Compound  Symmetry  Case  Functional  Remark  Result
Cu₂ZnHfS₄  P4̄2m, tetragonal  -  GGA-PBEsol  -  Voigt–Reuss–Hill shear modulus 20.42 GPa; VRH-averaged elastic modulus E 56.72 GPa; C11 107.8 GPa; C12 79.83 GPa; C13 73.18 GPa; C33 100.9 GPa
LiYMo₃O₈  P3m1, trigonal  neutral Va(O) defect (next to 1 Li), 26-site supercell, all Δμ = 0 relative to the elemental phases  HSE  -  formation energy 5.54 eV
Zn5SSe3Te  R3m  (11-20) surface, 4.0 Å film  PBEsol+D3(BJ)  doubtful: it includes the strain energy of another functional's geometry  surface energy σ 0.59 J/m2
orthorhombic black phosphorus  -  Bi(P) defect, 1-in-24 replacement  r2SCAN+D3(BJ)  -  substitution energy 0.61 eV